DFT results

Crystal  Space group  System  measured  Functional  Result
Ta$_{2}$Se$_{5}$  Cmmm  -  -  PBE  lowest zone-centre optic mode frequency (negative when imaginary) -38.87 cm^-1
Pb$_{2}$AlNbO$_{6}$  P4/mmm  -  -  SevenNet-l3i5 (machine-learned potential)  lowest zone-centre optic mode frequency (negative when imaginary) -119.0 cm^-1
Sb$_{2}$Te$_{3}$  R-3m  under 3 GPa pressure  -  CHGNet 0.3.0+D3(BJ) (machine-learned potential)  lowest zone-centre optic mode frequency (negative when imaginary) 21.58 cm^-1
Ba2AlNbO6  Fm-3m  -  -  PBEsol  lowest zone-centre optic mode frequency (negative when imaginary) 137.8 cm^-1; direction-averaged optical dielectric constant 4.942; isotropically averaged refractive index n(λ → ∞) 2.223; refractive index difference n$_{e}$ − n$_{o}$ 0.000
KLaZr$_{2}$O$_{6}$  P4/mmm  -  -  PBEsol  lowest zone-centre optic mode frequency (negative when imaginary) -81.03 cm^-1
Ga$_{4}$N  Pm-3m  -  -  LDA  lowest zone-centre optic mode frequency (negative when imaginary) -129.5 cm^-1
BaCl$_{2}$  Pnma  -1.5% (100) biaxial strain  unstrained BaCl2 (α, Pnma): refractive index 1.736  PBEsol  lowest zone-centre optic mode frequency (negative when imaginary) 35.75 cm^-1; direction-averaged optical dielectric constant 3.427; isotropically averaged refractive index n(λ → ∞) 1.851
SiO2  I41/amd  at 4 GPa  SiO2 (phase not stated) at ambient pressure: electronic permittivity 2.3 (square of refractive index)  PBEsol  lowest zone-centre optic mode frequency (negative when imaginary) 341.9 cm^-1; direction-averaged optical dielectric constant 3.255
ordered K$_{0.5}$Li$_{0.5}$Te  P6$_{3}$/mmc  -  -  PBEsol  lowest zone-centre optic mode frequency (negative when imaginary) -37.94 cm^-1
HfSeS  P-3m1  -  -  r2SCAN+rVV10  lowest zone-centre optic mode frequency (negative when imaginary) 15.49 cm^-1
MgGeSi$_{2}$N$_{4}$  I-4  -  -  PET-OMat-S (machine-learned potential)  lowest zone-centre optic mode frequency (negative when imaginary) 95.78 cm^-1
Pb$_{2}$OSe  P-4m2  -  -  LDA  lowest zone-centre optic mode frequency (negative when imaginary) -163.0 cm^-1